Computed values

gas-phase reaction SbBr3 + NH3 → SbBr2(NH2) + HBr | ωB97M(2)//PBE0-D3(BJ) (remark: not checked against measurements) | reaction enthalpy at 298 K 75.9 kJ/mol
aqueous-phase Ge–O bond scission by HF + H3O⁺ in the GeO2 model cluster GeCl2(OH)-OGeH3, explicit solvation by 3 extra waters, 1 molar etchant in preassociated form, associative channel | ωB97M-V/SMD//B3LYP-D4 (remark: this method missed its lab check) | Gibbs energy barrier at 25 °C (largest rise from the reactants or any minimum reached first) 39.9 kJ/mol | log10 of the Eyring rate per bond in s⁻¹ (25 °C, 1 mol/L of preassociated etchant) 5.8
amorphous InGaZnO4, O atom (neighbours Ga at 1.91 Å (which has 4 O), Ga at 1.96 Å (5 O), Ga at 1.97 Å (3 O), In at 2.47 Å (6 O); 3.25 Å from the defect) at an O vacancy (charge 0; the missing O was bonded to 1 Ga and 3 Zn; nearest metals Ga at 1.5 Å, Zn at 1.5 Å, Zn at 2.6 Å, Zn at 2.7 Å and Ga at 3.6 Å), broadened by 1 eV, energy scale aligned to the experimental peak of ZnO | r2SCAN with a full core hole (remark: not checked against measurements; a learned potential made the glass) | peak cross-section of the O K-edge absorption (1st of 3 peaks) 1.08 Mb | peak cross-section of the O K-edge absorption (2nd of 3 peaks) 0.91 Mb | peak cross-section of the O K-edge absorption (3rd of 3 peaks) 0.88 Mb
interstitial fluorine just below the tungsten (110) surface, 3 F* per cell, areal density 5.3 nm⁻², weakest-binding one moved to its minimum-energy site in the first 2.15 Å under the surface, other F* staying adsorbed | rev-vdW-DF2 | height of F above the clean surface's top atoms -0.45 Å | distance from F to the nearest W 2.08 Å | distance from F to the nearest other F of the layer 2.58 Å | Bader charge of F -0.80 e
O3 on α-cristobalite SiO2 (101) with 4.9 F per square nanometre, molecular adsorbate, areal density 0.61 nm⁻² | r2SCAN+rVV10 | shortest nonbonded distance from adsorbate O to surface O 2.85 Å | largest change in O-O bond length on adsorption 0.005 Å
substitutional C on the Si site at the Si-terminated CoSi2(111)/Ta-terminated WC-type TaN(0001) coincidence interface, site of lowest segregation energy, one solute atom per 0.86 nm², near-coincidence match of 7:12 surface cells, in-plane rotation 10.9°, misfit accommodated by straining TaN -2.2% and -2.2% | DFT (r2SCAN) (remark: an idealized interface, with no sites tried inside the TaN) | shortest C-Co distance from the solute 1.97 Å | shortest C-Si distance from the solute 2.07 Å | shortest C-Ta distance from the solute 2.08 Å | Bader charge of the C solute -1.61 e | Voronoi volume of the C solute 10.6 Å³
the aqueous cleavage of the Si-B bond of SiH2(OH)-BH3⁻ (a cluster model of boron-doped silicon) by HF2⁻, 3 further explicit waters, etchant at 1 mol/L, direct path with no adduct | ωB97M-V/SMD//B3LYP-D4 (remark: this method missed its lab check; the change with temperature is unreliable; continuum solvation is poor at so high a charge) | Gibbs energy barrier at 80 °C (largest rise from the reactants or any minimum reached first) 127.0 kJ/mol | log10 of the Eyring rate per bond in s⁻¹ (80 °C, 1 mol/L of etchant) -5.9
CoSi (P213), Cu-for-Co substitution | RPBE (remark: not checked against measurements) | formation energy relative to that of Cu's most stable site (extreme Co-rich limit, where a native defect costs no energy) 1.60 eV | formation energy relative to that of Cu's most stable site (extreme Si-rich limit, where a native defect costs no energy) 0.00 eV | formation energy relative to that of Cu's most stable site (chemical potentials midway between their two extremes) 0.00 eV
sinoite (Si2N2O), H in an interstitial position complexed with a N-on-O antisite defect, charge -1, spin 1/2, about Cs symmetry, nucleus: Si with 4 N at 1.70 to 1.82 Å, with the most spin, mean of 2 alike | hybrid DFT (HSE06) (remark: this charge is never the stable one; the isotropic part lacks core polarization) | principal ²⁹Si hyperfine value (smallest in size) -67.7 MHz | principal ²⁹Si hyperfine value (middle in size) -68.3 MHz | principal ²⁹Si hyperfine value (largest in size) -124 MHz
NiSi (Pnma), vacancy-mediated Ag diffusion, substitutional on the Ni site, paired with a Ni vacancy, b < a < c setting | RPBE on r2SCAN geometries (remark: not checked against measurements) | solute-vacancy binding energy (positive if they attract) 0.20 eV
Ti3AlC(001)/amorphous HfO2/Ti3AlC(001), Al atom (bonded to 8 Ti at 2.65 to 2.92 Å; in the electrode's outer plane) in a stack | PBEsol ΔSCF on r2SCAN geometries (remark: atoms' shifts narrowly missed their lab check; one small model of the interface; the stack's own moments are left out) | core-level Al 2p binding energy (from the Fermi level, calibrated to one measured line) 72.13 eV
rutile TiO2 with 2 Al for Ti and 1 O vacancy in 16 formula units, lowest arrangement found, (110) film strained 50% of the way to the lattice of SnO2, space group Cm, the ideal rutile cell's axes a ≤ b | DFT (PBEsol) (remark: the same calculation in r2SCAN+rVV10 missed its lab check; the rutile cell can't hold a distortion that may lower it; for one orientation of the dopants; the cell is polar, so this may be a frozen ferroelectric's response; r2SCAN+rVV10 missed a lab check of how strain shifts anatase's soft mode; undoped rutile TiO2 comes out much too soft) | soft-mode frequency along a 57 cm-1 | soft-mode frequency along b 57 cm-1 | soft-mode frequency along c 62 cm-1 | soft-mode share of the ionic permittivity along a 0.50 | soft-mode share of the ionic permittivity along b 0.50 | soft-mode share of the ionic permittivity along c 0.41
reaction H3PO4 + Si(OH)3(OHf(OH)3) → P(O)(OH)2(OHf(OH)3) + Si(OH)4 in water, 1 mol dm⁻³ in pure water, undissociated forms, no explicit solvent | ωB97M-V/SMD//B3LYP-D4 (remark: checked against only a few measurements) | Gibbs energy of reaction at 25 °C -10.0 kJ/mol | electronic energy of reaction -18.9 kJ/mol
amorphous In2O3 containing an H_i defect, sample average | HSE06 (relaxed in HSE06) + transition-state theory with r2SCAN prefactors (remark: a learned potential made the glass; the activation energy is too high, to judge by measurements) | activation energy of the defect's diffusivity (charge +1, 100 to 400 °C) 1.23 eV
amorphous Si3N4 with 4.3 NH2 and 4.3 NH per nm², carrying the product of N-H* + Ru(EtCp)2 → N-Ru(EtCp)* + EtCpH, reaction Ru(EtCp)* + H2 → RuH* + EtCpH, A = 1.16 nm², P = 10 Pa | transition-state theory on r2SCAN+rVV10 (remark: not checked against measurements; a structure isn't fully relaxed; its edge-sharing tetrahedra may be unusually reactive; one patch of a glass that a learned potential made; the precursor's own reaction is doubtful; the product can fall back, so it assumes a further step that takes 1 s; the slab has a lower form; with estimated vibrations) | log10 of the net rate per site in s⁻¹, ignoring competing reactions (150 °C) -19.2 | log10 of the net rate per site in s⁻¹, ignoring competing reactions (250 °C) -17.7 | log10 of the net rate per site in s⁻¹, ignoring competing reactions (350 °C) -16.7 | log10 of the net rate per site in s⁻¹, ignoring competing reactions (450 °C) -14.6
isolated system of one neutral vanadium atom and one neutral thallium atom, lowest electronic state found, unrestricted calculation | scalar-relativistic r2SCAN | net number of unpaired spins (1.3 Å apart) 6 | net number of unpaired spins (1.8 Å apart) 6 | net number of unpaired spins (2 Å apart) 6 | net number of unpaired spins (2.2 Å apart) 6 | net number of unpaired spins (2.4 Å apart) 6
Si substituting for Sc at the coincidence interface of Al3Sc(111) with N-terminated WC-type TaN(0001), solute on the most compressed Sc site, one per 0.87 nm², 1:4 cell match, 0° rotation, TaN strain -1.6% and -1.6% | DFT (r2SCAN) (remark: not checked against measurements; an idealized interface, with no sites tried inside the TaN) | segregation energy from a substitutional site in bulk Al3Sc (negative if bound) 0.02 eV
metathesis reaction ZrF4 + Al(CH3)2Cl → ZrClF3 + Al(CH3)2F in the gas phase | collision-limit rate theory on CCSD(T)//ωB97X-D3(BJ) (remark: not checked against measurements; no saddle was found, and the real rate may be far lower; the pair may be trapped as a complex) | log10 of an upper bound on the rate constant in cm³ molecule⁻¹ s⁻¹ (100 °C, high-pressure limit) -9.6 | log10 of an upper bound on the rate constant in cm³ molecule⁻¹ s⁻¹ (200 °C, high-pressure limit) -9.5 | log10 of an upper bound on the rate constant in cm³ molecule⁻¹ s⁻¹ (300 °C, high-pressure limit) -9.5 | log10 of an upper bound on the rate constant in cm³ molecule⁻¹ s⁻¹ (400 °C, high-pressure limit) -9.5
reaction Ru(EtCp)2* → Ru(cyclo[C(CHCH3)CHCHCHCH])(EtCp)* + H* on Ru(0001) | rev-vdW-DF2 (remark: this method puts whole depositions too far uphill) | reaction energy (each species adsorbed separately) -2.03 eV
monoclinic HfO2 (P21/c), interstitial Au, charge 0, spin 1/2, about C1 symmetry, nucleus: O with 4 Hf at 2.06 to 2.46 Å and 1 Au at 2.35 Å, 2.35 Å from the atom with the most spin | hybrid DFT (HSE06) (remark: this charge is never the stable one) | isotropic ¹⁷O hyperfine coupling a -63.1 MHz | axial ¹⁷O hyperfine coupling b (A∥ = a + 2b) -12.3 MHz | quadrupole coupling eQVzz/h of ¹⁷O -1.35 MHz | field-gradient asymmetry η 0.88 | net spin on the atom (in its Voronoi cell) 0.084 electrons | net s spin on the atom (in its PAW sphere) 0.007 electrons
gas-phase reaction GeH3(nPr) → GeH2 + C3H8 | r2SCAN-D4//PBE0-D3(BJ) (remark: not checked against measurements) | reaction enthalpy at 298 K 145.8 kJ/mol
atomic F on the stepped Mo(321) surface, 1.8 F atoms/nm², most stable site | RPBE on rescaled rev-vdW-DF2 geometries (remark: the same calculation in rev-vdW-DF2 missed its lab check on pure metals) | adsorption energy (F taken from gaseous HF minus ½ H2, negative if exothermic) -1.71 eV
dissociation of adsorbed Ta(CH2) into adsorbed Ta and adsorbed CH2 on the Al-terminated Al3Ta(110) surface | harmonic transition-state theory on RPBE//rev-vdW-DF2 (remark: the saddle has no imaginary mode on a rigid slab) | log10 of the forward rate constant in s⁻¹ (200 °C) -4.3 | log10 of the forward rate constant in s⁻¹ (300 °C) -1.5 | log10 of the forward rate constant in s⁻¹ (400 °C) 0.5 | log10 of the backward rate constant in s⁻¹ (300 °C, per site at unit coverages) 5.0
clean C54-TiSi2(001), O atom (bonded to H and C, and to Ti of the surface) of intact adsorbed acetic acid, coverage = 0.64/nm2 | PBEsol ΔSCF on r2SCAN+rVV10 geometries (remark: its lab check passed, but had no case like this; the thin slab distorts; the surface is metastable, as it has a lower form) | core-level O 1s binding energy (from the Fermi level, calibrated to one measured line) 533.88 eV